{"formula": "TiCrMo2C2N2", "sg": "P-3m1", "xc": "DFT-PBEsol", "cell volume per atom [Å³ per atom]": 9.5}
{"formula": "NbWMoS6", "sg": "P3m1", "xc": "DFT (LDA)", "density of states N(E) averaged over approximately EF ± 0.2 eV [states/eV per atom]": 0.283}
{"formula": "MnRu4Pb3", "sg": "I4/mmm", "xc": "MACE-MPA-0 (machine-learned potential)", "θD^el [K]": 269.1}
{"formula": "ordered Ga0.5Al0.5Te0.375Se0.125S0.5", "sg": "P3m1", "case": "uniaxial [11-20] strain of -3%", "xc": "rev-vdW-DF2", "elastic strain energy [meV per atom]": 6.044, "applied uniaxial stress (σ > 0 for tension) [GPa]": -2.552}
{"formula": "Cd4SnSe2Te3", "sg": "Imm2", "xc": "GAM", "density of states N(E) averaged over approximately EF ± 0.2 eV [states/eV per atom]": 0.174}
{"formula": "HfNbPtS6", "sg": "P3m1", "case": "(0001) biaxial strain, ε = -1.5%", "xc": "r2SCAN+rVV10", "density of states N(E) averaged over approximately EF ± 0.2 eV [states/eV per atom]": 0.259}
{"formula": "NaYSSe", "sg": "R3m", "case": "+4.5% shear strain between [0001] and [1-100]", "xc": "MGGAC", "onset of the high-absorption region (α ≥ 10/μm) [eV]": 3.743, "optical reflectivity at a wavelength of 589 nm [%]": 15.67, "real part of the complex refractive index at 589 nm": 2.310, "extinction coefficient at 589 nm": 0.000, "real part of the complex refractive index at 193 nm": 2.628, "extinction coefficient at 193 nm": 1.203}
{"formula": "Tl2RbAsF6", "sg": "Fm-3m", "xc": "LAK", "calculated direct band gap [eV]": 3.121}